DFT results

[DFT-r2SCAN] lanthanum phosphate (LaPO₄) (space group I4₁/a): magnetic moment = 0.00 μB/atom
[DFT-r2SCAN] Cd1 Cu1 (space group Pm3̄m): magnetic moment = 0.00 μB/atom
[DFT-r2SCAN] Ca1 Cd1 I1 P1 (space group P6₃mc): magnetic moment = 0.00 μB/atom
[DFT-r2SCAN] C3 Ca2 Li2 O9 (space group R32): magnetic moment = 0.00 μB/atom
[DFT-r2SCAN] C4 Hf1 N8 Sr2 (space group C2/m): magnetic moment = 0.00 μB/atom
[rev-vdW-DF2] AgSbS2 (space group C2): magnetic moment = 0.00 μB/atom
[DFT-PBEsol] DyIr2Ga3 (space group P6/mmm) (remark: 4f moments left out): magnetic moment = 0.00 μB/atom
[r2SCAN+rVV10] Ba5 Cl2 I4 Te4 (space group P4/n): magnetic moment = 0.00 μB/atom